First-principles data

According to r2SCAN meta-GGA, the neutral hafnium vacancy (site 2 of 3) in a sheet of TiHf3S5Se3 (36 atoms/cell) (remark: doubtful) has an ionization potential of 6.16 eV.
At the HSE06 hybrid DFT level, the (110) surface of Ag2SiAs2 (I-42d) (14.4 Å film) shows an ionization potential of 5.20 eV.
At the MS-PBEl level, the (110) chalcopyrite GaInSb2 surface (8.9 Å slab) shows an ionization potential of 4.53 eV.
At the BEEF-vdW level, the (010) ZnCd4Se2Te3 surface (Imm2) (4.4 Å slab) shows an ionization potential of 5.60 eV.
At the DFT (PBEsol) level, the (311) surface of CaF2 (Fm-3m) (9.8 Å film) shows an ionization potential of 7.47 eV. Experimentally, CaF2 (Fm-3m) has an ionisation energy of 11.96 eV (printed as work function, Fermi energy plus half the gap).
At the BLYP level, the (100) Al2SrTe4 surface (P4/nbm) (12.3 Å slab) shows an ionization potential of 5.33 eV.
At the HSE06 hybrid DFT level, the (11-20) GaIn2PSb2 surface (P3m1) (4.4 Å slab) shows an ionization potential of 5.38 eV.
According to HSE12s, the (010) surface of PbCd2SeTe2 (Cm) (6.8 Å film) has an ionization potential of 5.38 eV.
According to DFT (PBEsol), the (100) Al3PAs2 surface (I-4m2) (7.9 Å slab) has an ionization potential of 5.47 eV.
At the DFT (PBEsol) level, the (110) surface of Ra2PbTeO6 (Fm-3m) (12.3 Å film) (remark: doubtful: the cell isn't fully relaxed) shows an ionization potential of 5.14 eV.
According to DFT-LDA, the (11-20) surface of K2Na2HgAs2 (R-3m) (10.6 Å film) has an ionization potential of 3.40 eV.
According to DFT (PBEsol), the (100) PdRb2P2 surface (Cmcm) (6.5 Å slab) has an ionization potential of 1.28 eV.